r²SCAN gives a Cd dopant on a Ga site (CdGa) (site 1 of 2) in BaGa4O7 in Pmn21 (1 in 16) a substitution energy of 4.7 eV.

HSE gives a Si dopant on a Sn site (SiSn) in Rh7Sn in Fm-3m (1 in 4) a substitution energy of -0.7 eV.

HSE gives a Ni dopant on an Au site (NiAu) in Ba2Au in P-3m1 (1 in 9) a substitution energy of 1.6 eV.

MACE-MPA-0 (machine-learned potential) predicts that a Zn dopant on a Cu site (ZnCu) (site 3 of 6) in AgCu2 in Cm (1 in 24) has a substitution energy of -0.4 eV.

r²SCAN predicts that an Y dopant on an Au site (YAu) (next to 10 Au and 2 Sn) in Au5Sn in R32 (1 in 20) (remark: doubtful: it includes the strain energy of another functional's geometry) has a substitution energy of -2.4 eV.

AM05 gives Fe substituting for Ni (next to 3 Ge and 3 Si) in Pt4Ni4Ge5Si3 in Cm (1 in 8) (remark: doubtful: it includes the strain energy of another functional's geometry) a substitution energy of 0.0 eV.

HSE gives Nb substituting for Ti (next to 8 Ti and 4 Zn) in Ti4AuZn in P4/mmm (1 in 16) a substitution energy of 0.5 eV.

GAM gives N substituting for C in Y5C in R-3m (1 in 4) (remark: doubtful: it includes the strain energy of another functional's geometry) a substitution energy of -2.7 eV.